Computed values

At the revTPSS level, LiAlTi2O6 (Pmm2, No. 25) (remark: doubtful: it includes the strain energy of another functional's geometry) shows a formation energy of -2.61 eV per atom.
At the MACE-MPA-0 (machine-learned potential) level, Ti3AuIn2 (P4/mmm, No. 123) shows a formation energy of -0.23 eV per atom.
According to r²SCAN+rVV10, MnPbSb2O8 (Cmmm, No. 65) has a formation energy of -1.55 eV per atom.
According to vdW-DF-C09, MoW3S7Te (P3m1, No. 156) (remark: doubtful: it includes the strain energy of another functional's geometry) has a formation energy of -1.01 eV per atom.
According to PET-OMat-S (machine-learned potential), MnFePd2Ni4 (Pmm2, No. 25) has a formation energy of -0.09 eV per atom.
According to r²SCAN+rVV10, SnTaSe4 (C2/m) has a formation energy of -0.65 eV per atom.
According to PBEsol, Sc6AlN7 (I4/mmm, No. 139) has a formation energy of -1.94 eV per atom.
According to r2SCAN, NaInMoF6 (P312) (remark: doubtful: the cell isn't fully relaxed) has a formation energy of -2.59 eV per atom.